## a free-standing (111) film of 10 cation layers cut from polar orthorhombic (Pca21) Hf0.5Zr0.5O2, polar axis c, Hf and Zr in alternate planes, with 1 × (OH⁻ added on the positive face and H⁺ added on the negative face) per 45 Å² cell
r2SCAN+rVV10 results
remark: not checked against measurements
⟨d_bond⟩ in cation layer 7 from the P+ face: 2.140 Å
⟨d_bond⟩ in cation layer 8 from the P+ face: 2.139 Å
⟨d_bond⟩ in cation layer 9 from the P+ face: 2.139 Å
⟨d_bond⟩ in cation layer 10 from the P+ face: 2.119 Å